Computed values

formula  case  method  remark  ¹⁷O QCC (C_Q) [MHz]
InGaZnO4 with an amorphous structure  O atom (bonded to 1 In and 2 Zn; 3.06 Å from the defect) at an O vacancy (charge 0; the missing O was bonded to 3 In and 1 Ga; nearest metals In at 1.5 Å, In at 2.1 Å, Ga at 2.5 Å, In at 2.8 Å and Ga at 3.5 Å)  HSE06 on r2SCAN geometries  such values missed their lab check; a learned potential made the glass  -3.08